Computed values

* trigonal Ga$_{2}$Ca$_{2}$Se$_{2}$S$_{3}$ (space group P$\bar{3}$m1), (0001) surface plane: r²SCAN IP 5.89 eV
* pyroxene-type GaBiO$_{3}$, (0 1 0) surface plane: r²SCAN IP 4.88 eV